Calculated properties

| crystal | symmetry | system | functional | remark | lattice contribution to the thermal conductivity along a within one grain of size 100 nm [W/(m K)] | κL along b in a single 100 nm grain [W/(m K)] | phonon thermal conductivity in the c direction inside one 100 nm grain [W/(m K)] |
|---|---|---|---|---|---|---|---|
| K2TeS3 | P21/c | at 300 K | r²SCAN+rVV10 | - | 0.97 | 0.51 | 0.70 |
| CaNi2TeO6 | R3 | for T = 300 K | r²SCAN+U | - | 4.7 | 4.7 | 4.1 |
| W3MoSe4S4 | P3m1 | for T = 600 K | r²SCAN+rVV10 | - | 23 | 23 | 0.33 |
| PdAuF6 | P-1 | for T = 300 K | r²SCAN+rVV10 | - | 2.1 | 1.9 | 3.4 |
| SrTaO3 | Pnma | for T = 300 K | r2SCAN | metallic, and in good metals electrons carry most of the heat; the lattice part leaves out scattering by electrons, so may be too high | 5.2 | 5.4 | 5.2 |
| PdPtTeO6 | P-31c | for T = 600 K | r2SCAN | - | 6.0 | 6.0 | 3.0 |
| orthorhombic perovskite terbium orthoferrite | - | for T = 300 K | r²SCAN+U | - | 3.6 | 3.8 | 3.7 |
| Ga2SiO4F2 | Pnma | for T = 600 K | r2SCAN | - | 3.9 | 3.8 | 4.1 |